Calculated properties

compound  space group  system  theory  remark  result
(010) RbTlCdSe2 surface  C2/m  d_slab = 6.6 Å  PBEsol  -  E_vac − E_VBM 4.06 eV
(010) In3AlN2As2 surface  Cm  d_slab = 5.5 Å  r²SCAN+rVV10  -  electron affinity χ 4.36 eV
InAl3PAs3  P3m1  neutral As vacancy (site 4 of 6), 48-atom cell, from the pure elements  r2SCAN  -  defect formation energy 4.58 eV
(100) Sc5AsTe5 surface  C2/m  d_slab = 18.1 Å  r2SCAN  -  specific surface energy 0.97 J m-2
ZrNi8Zn3  P3m1  -  PBEsol  -  density of states N(E) averaged over approximately EF ± 0.4 eV 0.999 states/eV per atom
HfTi5V2N4  Pm  Mo replacing vanadium (site 1 of 2), 25% Mo doping  HSE06  -  density of states N(E) averaged over approximately EF ± 0.4 eV 0.354 states/eV per atom
L12 TiRh3  -  Sb replacing Rh, substitution level 1/24  r2SCAN  -  cell length a 3.839 angstrom; average distance from the impurity site to the 12 nearest atoms 2.785 angstrom; relative change in volume per atom 1.431 %
AgCu4In  F-43m  neutral Ag-on-Cu antisite, 24-atom cell, from the pure elements  r2SCAN  -  defect formation energy 0.48 eV
LaFAt2  R3m  sheet, 1 layer  HSE06+D3  -  E_vac − E_VBM 6.37 eV
RuIr2NiAl4  P4mm  Pt replacing Ir (14-fold site), substitution level 1/8  PBEsol  -  density of states N(E) averaged over approximately EF ± 0.4 eV 0.301 states/eV per atom
Ni3PtSi4  Pm  -  r2SCAN  -  density of states N(E) averaged over approximately EF ± 0.4 eV 0.269 states/eV per atom; G_Hill 90.48 GPa; Young's modulus (Voigt–Reuss–Hill average) 233.1 GPa; energy of mixing ΔE_mix (reference states: NiSi and PtSi, both in space group Pnma) 4.365 meV/atom; polycrystalline Poisson's ratio ν (Hill average) 0.288; isotropic aggregate VP 6.207 km s⁻¹
Ti2Sn3S10  P-3m1  neutral Ti-on-Sn antisite (site 2 of 2), 45-atom cell  LDA  -  computed gap between the highest occupied and lowest unoccupied levels 0.022 eV
SnSSe  P63mc  Sb substituting for S, 1 in 8  rVV10  doubtful: it relaxed to a cell whose proportions differ from the given one's by over 8%  substitution energy E_sub 1.45 eV
(010) ScMoB2 surface  Amm2  d_slab = 6.5 Å  PBEsol  -  density of states N(E) averaged over approximately EF ± 0.2 eV 0.678 states/eV per atom
(001) Zr3Sn surface  Cmcm  d_slab = 7.7 Å  PBEsol  -  specific surface energy 1.63 J m-2
FeCoNiB3  Cm  Li replacing Ni (site 2 of 2), substitution level 1/6  r2SCAN  -  density of states N(E) averaged over approximately EF ± 0.4 eV 0.366 states/eV per atom
(001) BaH4O2Br2 surface  C2/c  d_slab = 7.6 Å  r2SCAN  -  specific surface energy 0.21 J m-2
Cs2PdS2  Immm  Cl replacing S, substitution level 1/14  r2SCAN  -  M_tot per cell 1 μ_B
ZnCdAs2O7  P1  -  PBEsol  -  directional harmonic mean hole mass ⟨1/mh*⟩⁻¹ 1.949 m_e
Y2Pt2Bi  P4/mbm  Hf replacing Y, substitution level 1/12  r2SCAN  -  cell length a 7.953 angstrom; c 3.564 angstrom; average distance from the impurity site to the 6 nearest atoms 2.778 angstrom; relative change in volume per atom -0.980 %
(100) SrRuIrSi2 surface  I-4m2  d_slab = 12.5 Å  PBEsol  -  density of states N(E) averaged over approximately EF ± 0.2 eV 0.503 states/eV per atom
SrAl2H2  -  film, in (11-20) orientation,, ca. 14 Å thick, outermost hydrogen exchanged for fluorine  r2SCAN  -  density of states N(E) averaged over approximately EF ± 0.2 eV 0.218 states/eV per atom
LaIr2In2  I4/mmm  (100) surface, 6.4 Å film  r2SCAN  -  average nearest-neighbor distance ⟨dNN⟩ 2.705 angstrom; slab thickness between the outermost nuclei 4.708 angstrom; smallest interatomic separation 2.429 angstrom
Zn2AlNO2  Cmc21  -  GW (G0W0@PBEsol)  -  computed min. direct gap 3.300 eV
La2Sb  I4/mmm  (100) surface, 4.6 Å film  PBEsol  -  specific surface energy 0.92 J m-2
(110) MnRh2Ga surface  Fm-3m  d_slab = 10.6 Å  HISS  -  WF 4.58 eV
BaIrSO  P21/m  -  MACE-MPA-0 (machine-learned potential)  doubtful: it relaxed to a cell whose proportions differ from the given one's by over 8%  ΔHf -1.30 eV/atom
ZrCoC  P-62m  neutral interstitial C, pure-element reservoirs, 27-atom supercell  PET-OMat-S (machine-learned potential)  -  defect formation energy 0.32 eV
TiCo2Al2  I4/mmm  neutral Al vacancy, 25-atom cell  r2SCAN  -  mean radial displacement of the defect's first coordination shell (positive outward) -0.017 angstrom; largest displacement magnitude among host-lattice atoms 0.048 angstrom
Zr2NbRh  P4/mmm  -  PBEsol  -  computed energy gap 0.00 eV
MoMnFeAl  F-43m  -  MACE-MPA-0 (machine-learned potential)  -  ΔHf -0.21 eV/atom
(10-10) ScZr8 surface  P6/mmm  d_slab = 7.4 Å  r2SCAN  -  WF 4.18 eV